DFT results

amorphous InGaZnO4 of low density (4.75 g/cm³), mean spectrum of 8 random O atoms, defect-free, quenched sample 3, 1 eV broadening, energy scale calibrated to ZnO's measured peak; r2SCAN with half a core hole (remark: such values missed their lab check; a learned potential made the glass); E_onset (O K-edge, σ = 0.25 Mb): 531.85 eV; centroid energy of the O K-edge absorption spectrum between 528 and 548 eV: 538.86 eV; O K-edge NEXAFS peak energy (sole peak): 536.7 eV